First-principles data

Crystal & Case & Theory & Remark & Average oxygen Born charge along a [e] & Average Born effective charge of O along the b axis [e] & Mean Z*_cc(O) [e] \\
\hline
perovskite SrTiO3 with 1 In and 1 Nb both substituting for Ti per 8 formula units & lowest-energy config. found, stress = 0, SG P1, pseudocubic a ≤ b ≤ c & PBEsol on r2SCAN+rVV10 geometries & not checked against measurements & -3.02 & -2.89 & -3.02 \\
BaTiO3 in the perovskite structure with 1 Na and 1 Nb substituting for Ba and Ti, respectively, per 8 f.u. & single quasirandom supercell, fully relaxed at zero pressure, R3m phase, pseudocubic lattice parameters a ≤ b ≤ c & PBEsol on r2SCAN+rVV10 geometries & not checked against measurements & -3.01 & -3.01 & -3.01 \\